[derived from HSE06 and from a hydrogen-like model (on r²SCAN's band mass)] chalcopyrite CuBSe2, Be-on-B substitution (BeB): distance of the dopant's acceptor level from the nearer band edge = 0.07 eV
[derived from HSE06, and from the study of a defect (r²SCAN, against HSE06's band edges, with one trapped carrier's self-interaction removed)] Zn2SnSiN4 [No. 31], Li-on-Zn substitution (LiZn): distance of the dopant's acceptor level from the nearer band edge = 0.50 eV